The Va_Si-Cl_C associate in 4H-SiC (hk pair with h on the Si sublattice and k on the C sublattice, net magnetic moment 1 μB when the charge is +2 and 2 μB when it is +1) was studied in HISS + one-dimensional multiphonon theory with HSE06 coupling (remark: the spin is unsure; may be a broken-symmetry spin state; other routes probably dominate; such values missed their lab check badly, and real capture can be far faster), where its direct multiphonon capture cross-section at 300 K (hole capture at charge +1) equals 2.9e-20 cm².
A Ga atom (bonded to 4 O; 3.73 Å from the defect) at an O vacancy holding two H (charge +2; as one H on metal and a hydroxyl; the missing O was bonded to 1 Ga and 3 Zn; nearest metals Zn at 1.7 Å, Zn at 2.0 Å, Zn at 2.9 Å, Ga at 3.0 Å and Zn at 3.1 Å) in amorphous Ga-Zn oxide (Ga:Zn = 1:2) was studied in r²SCAN (remark: not checked against measurements; a learned potential made the glass; includes a lasting rearrangement of the glass; without the cell's charged background, about 0.2 eV higher per unit of positive charge; with the core hole its sign may differ), where its initial-state Ga 1s binding-energy shift (relative to its element's mean in the defect-free film) equals -0.38 eV and its initial-state Ga 1s binding-energy shift (relative to the same atom without the defect) equals -0.07 eV.
Within r2SCAN+rVV10, the short-circuited TiN(111)/wz-Al0.67Sc0.33N(0001)/TiN(111) heterostructure with each electrode terminated by its Ti plane (8 cation planes thick, ordered alloy with zigzag chains of the rarer cation, rock-salt TiN strained to fit the film, abrupt single-domain model, with 1/3 H added for each outermost cation at its top interface, polarized toward the top interface, planes counted from the interface that the polarization points away from) (remark: not checked against measurements; the electrode is strained by up to 5.6%) is found to have a density of states at the Fermi level in cation plane 7 of 0.0037 per eV per cation and a density of states at the Fermi level in cation plane 8 of 0.019 per eV per cation.
The H_i-Ta_Hf associate in ordered Hf0.5Zr0.5O2 in Pc (polar orthorhombic phase, Hf and Zr in alternate (001) planes, charge +1, spin 1/2, about C1 symmetry, nucleus: Hf with 7 O at 2.08 to 2.21 Å and 1 H at 2.44 Å, 3.85 Å from the atom with the most spin) was studied in HSE06 (remark: hardly checked against measurements for such a metal; this charge is never the stable one; the isotropic part lacks core polarization), where its principal ¹⁷⁷Hf hyperfine value (smallest in size) equals 3.25 MHz, its principal ¹⁷⁷Hf hyperfine value (middle in size) equals 3.52 MHz and its principal ¹⁷⁷Hf hyperfine value (largest in size) equals 4.54 MHz.